Computed values

Formula & Space group & Method & Calculated band-gap energy [eV] & experiment \\
\hline
Ga$_{2}$Al$_{2}$PAs$_{3}$ & R3m, No. 160 & HSE06 & 2.0 & - \\
CuI (copper iodide) & C2/m, No. 12 & HSE06+D3(BJ) & 3.0 & CuI (zincblende, F-43m): band gap 3.1 eV \\